monoclinic Sr₂RuGa₂ (C2/m, No. 12) was studied in DFT (r2SCAN), where its interband ε2 (3 eV) equals 7.8 and its interband ε2 (5 eV) equals 3.3.
Within DFT (r2SCAN), trigonal Pt₇Cu₂ (P3̄1m, No. 162) is found to have an interband ε2 (3 eV) of 10 and an interband ε2 (5 eV) of 4.8.
Within DFT (r2SCAN), Li6Pb2O7 (P-1) is found to have a field gradient Vzz (Pb) of -19.0 ×10²¹ V/m² and a field gradient's asymmetry (Pb) of 0.80.
Within hybrid DFT (HSE06), Na2LiPuCl6 (R3) is found to have a calculated least direct gap of 3.71 eV.
cubic TaNb₆Al (Pm3̄, No. 200) was studied in DFT (r2SCAN), where its calculated band gap equals 0.00 eV.
Within DFT (r2SCAN), Cu2MnSnTe2S2 (C2) is found to have an elastic constant (C46) of 0.2 GPa.
Within r2SCAN+rVV10, Eu-151 Moessbauer spectrometry of orthorhombic CeEuCuTeSe₂ (Cmcm, No. 63) is found to have an isomer shift against EuF3 (Eu) of -12.4 mm/s, a quadrupole coupling (Eu) of -10.05 mm/s, a field gradient Vzz (Eu) of -8.00 ×10²¹ V/m² and a field gradient's asymmetry (Eu) of 0.02.
Within DFT (r2SCAN), monoclinic Sc₂Ni₂Zn₃ (C2/m, No. 12) is found to have an interband ε2 (0.5 eV) of 64, an interband ε2 (0.75 eV) of 56, an interband ε2 (1 eV) of 38, an interband ε2 (1.25 eV) of 30, an interband ε2 (1.5 eV) of 24 and an interband ε2 (2 eV) of 15.
Within hybrid DFT (HSE06), orthorhombic VPd₂Au₅ (Pbam, No. 55) is found to have a calculated band gap of 0.00 eV.
Within DFT (r2SCAN), Sr2PdSi3 (P6/mmm) is found to have a permittivity at 633 nm (ε1) of 5.7 and a permittivity at 633 nm (ε2) of 8.9.
hexagonal CaRh₄Ga₆ (P6̄m2, No. 187) was studied in DFT (r2SCAN), where its resistivity times mean free path along worst axis equals 30.8 ×10⁻¹⁶ Ω m².
Within DFT (r2SCAN), monoclinic Ba₄PdRe₂O₁₂ (C2/m, No. 12) is found to have a field gradient Vzz (Re) of -22.4 ×10²¹ V/m², a field gradient's asymmetry (Re) of 0.04, a quadrupole coupling size (Re) of 1053 MHz and a highest NQR line (Re) of 316 MHz.